Simulation summary

monoclinic Rb2ScSbSe4 in P2/m, #10 was studied in mBJ, where its calculated mBJ band gap indirectness (E_dir − E_g) equals 0.13 eV.
Within mBJ, triclinic Ta2SeI6 in P-1, #2 is found to have a calculated mBJ band gap indirectness (E_dir − E_g) of 0.15 eV.
TiAuGa in F-43m was studied in mBJ, where its calculated mBJ band gap indirectness (E_dir − E_g) equals 0.20 eV.
trigonal Th2GeO2 in P-3m1, #164 was studied in mBJ, where its calculated mBJ band gap indirectness (E_dir − E_g) equals 0.30 eV.
Within mBJ, K2AuBi in Cmcm is found to have a calculated mBJ band gap indirectness (E_dir − E_g) of 0.06 eV.
Within mBJ, cubic TiIrP in F-43m, #216 is found to have a calculated mBJ band gap indirectness (E_dir − E_g) of 0.67 eV.
orthorhombic HfSnS3 in Pnma, #62 was studied in mBJ, where its calculated mBJ band gap indirectness (E_dir − E_g) equals 0.00 eV.
tetragonal KAcSn2O6 in I-42m, #121 was studied in mBJ, where its calculated mBJ band gap indirectness (E_dir − E_g) equals 0.05 eV.
rhombohedral KLiSc2Se4 in R-3m, #166 was studied in mBJ, where its calculated mBJ band gap indirectness (E_dir − E_g) equals 0.59 eV.
Within mBJ, hexagonal CsScCl3 in P6_3/mmc, #194 is found to have a calculated mBJ band gap indirectness (E_dir − E_g) of 0.00 eV.
Within mBJ, wurtzite InSb is found to have a calculated mBJ band gap indirectness (E_dir − E_g) of 0.00 eV.
BaAu2SnS4 in C2221 was studied in mBJ, where its calculated mBJ band gap indirectness (E_dir − E_g) equals 0.15 eV.
Within mBJ, orthorhombic K2PtAs2 in Cmcm, #63 is found to have a calculated mBJ band gap indirectness (E_dir − E_g) of 0.05 eV.
Within mBJ, monoclinic Ag3PO4 in Cm, #8 is found to have a calculated mBJ band gap indirectness (E_dir − E_g) of 0.31 eV.
Within mBJ, YSeF in Pnma is found to have a calculated mBJ band gap indirectness (E_dir − E_g) of 0.38 eV.
Within mBJ, tetragonal KNaIn2Po4 in P4/mcc, #124 is found to have a calculated mBJ band gap indirectness (E_dir − E_g) of 0.02 eV.
tetragonal Na2C2 in P4_2/mnm, #136 was studied in mBJ, where its calculated mBJ band gap indirectness (E_dir − E_g) equals 0.00 eV.
monoclinic RbMoRe2As3 in P2_1/m, #11 was studied in mBJ, where its calculated mBJ band gap indirectness (E_dir − E_g) equals 0.12 eV.
Within mBJ, half-Heusler TaRuSb is found to have a calculated mBJ band gap indirectness (E_dir − E_g) of 1.2 eV.
Within mBJ, Na2GeB3 in R-3m is found to have a calculated mBJ band gap indirectness (E_dir − E_g) of 0.18 eV.
rhombohedral Ga6P7H3 in R3, #146 was studied in mBJ, where its calculated mBJ band gap indirectness (E_dir − E_g) equals 0.42 eV.
Within mBJ, tetragonal KGa3 in I-4m2, #119 is found to have a calculated mBJ band gap indirectness (E_dir − E_g) of 0.12 eV.